Calculated properties

Q: What does DFT-r2SCAN give for LaFeC2 (lanthanum iron carbide) (Amm2, no. 38)?
A: The magnetization M is 0.00 μB/atom.

Q: What does DFT-r2SCAN give for ZrFe3 (P63/mmc)?
A: The shear modulus of elasticity is 84 GPa and the Young's modulus E is 211 GPa.

Task: estimate the DFT-r2SCAN result for RbNaCdO2 (C2/c).
Answer: calculated density 4.68 g/cc, energy above the convex hull of competing phases -16 meV per atom and atomization energy per atom 3.03 eV per atom

Q: What does r2SCAN+U give for PrYO3 (praseodymium yttrium oxide) (Pnma, no. 62)?
A: The cell volume per atom is 15.1 Å³ per atom.

Q: What does DFT-r2SCAN give for Sc2V3O8 (C2/m)?
A: The site magnetic moment (max.) is 1.38 μB, the μ_0M is 0.00 T and the energy advantage of parallel spin alignment over the best alternative arrangement is -15 meV per magnetic atom.

Task: estimate the DFT-r2SCAN result for the (001) surface plane of CuCr2O4 (copper chromite) (I41/amd, no. 141) (remark: may be polar).
Answer: E_surf 1.26 J/m²

Task: estimate the DFT-HSE06 result for LiCuF2 (lithium copper fluoride) (R-3m, no. 166).
Answer: computed E_g 3.62 eV

Task: estimate the diffusion Monte Carlo on cohesion (with LDA's fixed nodes) result for Ba3Sc2O6 (barium scandium oxide) (I4/mmm, no. 139).
Answer: E_coh (DMC) 6.017 eV per atom

Q: What does r2SCAN+rVV10 give for alpha-Hg3S2Cl2?
A: The ΔE_f is -0.56 eV per atom.

Q: What does DFT-r2SCAN give for SrN2 (strontium diazenide) (I4/mmm, no. 139)?
A: The site magnetic moment (max.) is 0.27 μB, the μ_0M is 0.00 T, the absolute spin polarisation at the Fermi level is 0.00 % and the energy advantage of parallel spin alignment over the best alternative arrangement is -65 meV per magnetic atom.

Q: What does DFT-r2SCAN give for Rb2Sr(CO3)2 (R-3m, no. 166)?
A: The magnetization M is 0.00 μB/atom.

Q: What does DFT-r2SCAN give for Th2GeN2 (I4/mmm, no. 139) (remark: the magnetic order is undecided)?
A: The magnetization M is 0.00 μB/atom.